Simulation summary

crystal & symmetry & case & functional & remark & result \\
\hline
the gas-phase dissociation AsF2Br → AsFBr + F & - & - & B2GP-PLYP-D3(BJ)//ωB97X-D3(BJ) & not checked against measurements & bond dissociation energy (BDE) at 0 K 4.65 eV \\
reaction NCl(g) → N(g) + Cl(g) & - & - & B2GP-PLYP-D3(BJ)//ωB97X-D3(BJ) & not checked against measurements & bond dissociation energy (BDE) at 0 K 2.65 eV \\
monoclinic HfO2 & P21/c, monoclinic & Au interstitial (Au_i), spin state with total moment 0 μB for defect charge +3 and 1 μB for defect charge +2 & HSE & one charge is never the lowest (negative U) & configuration coordinate displacement ΔQ for the +3/+2 transition 2.17 amu^½ Å; largest atom displacement on changing charge state, +3/+2 0.13 angstrom \\
fragmentation of adsorbed CCCCC into CCC and C2 adspecies on Si-terminated CoSi2(111) & - & - & RPBE//rev-vdW-DF2 & not checked against measurements; the surface itself rearranges & reaction energy at infinite separation of the adsorbed species 0.85 eV \\
reaction Ni(tmeda)Cl2* → Ni(CH3N(CH2)CH2CH2N(CH3)CH3)Cl2* + H* on Al/Ni-terminated NiAl(110) precovered with 12.2 Al per nm² & - & 1.64 nm² cell, tmeda: tetramethylethylenediamine & harmonic transition-state theory on rev-vdW-DF2 & this method missed its lab check on clean surfaces' barriers; an adsorbed state may be short-lived; it may split as it lands; only an estimate, as no saddle converged; may be too fast, as any rise to the separated fragments isn't counted & 200 °C forward rate constant, log10(k/s⁻¹) 5.1; 300 °C forward rate constant, log10(k/s⁻¹) 6.2; 400 °C forward rate constant, log10(k/s⁻¹) 7.0 \\
Si0.5Ge0.5(100)-(2×1), with one H on each dimer atom, after replacing 6.5 H per nm² by Cl & - & removal of one surface atom as GeCl(g), 1.23 nm² cell & rev-vdW-DF2//r²SCAN+rVV10 & not checked against measurements; an upper bound; one random arrangement of the alloy & energy of removal at the most favourable site found, using surface ligands where any are needed 4.44 eV \\
hexagonal Os & P63/mmc, hexagonal & Cu diffusion by exchange with a vacancy, substituting for Os, as a complex with a vacant Os site & optB86b-vdW on r²SCAN geometries & the same calculation in r2SCAN missed its lab check on differences between solutes & activation energy of diffusion with equilibrium vacancies 5.75 eV; activation energy of diffusion at a fixed vacancy concentration 2.44 eV \\
wurtzite GaN & P63mc, hexagonal & B–vacancy defect pair (BGa–VGa), charge 0, spin 3/2, about C1 symmetry, nucleus: Ga with 4 N at 1.92 to 1.99 Å, 3.62 Å from the atom with the most spin & r²SCAN on HSE06 geometries & - & nuclear quadrupole coupling constant (NQCC) of gallium-69 15.4 MHz; spin density integrated over the atom's Voronoi cell -0.007 electrons \\
dissociation of adsorbed CH3CH2CH2 into adsorbed CH3CHCH2 and an adsorbed H atom on Al-terminated γ-TiAl(110) & - & - & optB88-vdW//rev-vdW-DF2 & not checked against measurements & reaction energy at infinite separation of the adsorbed species 0.05 eV \\
O interstitial in amorphous In-Ga-O (In:Ga = 3:1) & - & site that forms a peroxide in charge state 0, with one O bonded to Ga at 2.04 Å and In at 2.14 Å and the other to In at 2.16, 2.32 and 2.40 Å, EF at the CBM, relative to ½O2 & DD-PBE0 & a learned potential made the glass; not checked against measurements, and a related check on crystals missed; a single hole may be bound too weakly; one site in one model & formation energy of the defect in the -1 charge state 0.70 eV \\
LaF3(0001) & - & reaction La(acnac)* + 2 F* → La vacancy + LaF2(acnac)(g) (acnac = 4-iminopent-2-en-2-olate) at a top La atom (originally bonded to 9 F), 1.33 nm² cell & RPBE//r²SCAN+rVV10 & not checked against measurements & desorption energy (E_des) of the etch product 2.12 eV \\
SiO2 on 4H-SiC(11-20) & - & O atom (bonded to 3 Si at 1.81 to 1.85 Å; 4.5 Å from the defect's centre; 0.5 Å into the amorphous SiO2 from the interface) at an O vacancy (charge +1; spin moment 1 μB; 0.6 Å into the amorphous SiO2 from the interface) in a stack & HSE & one small model of the interface & IAO-derived net atomic charge q(O) in the ground state -0.80 e \\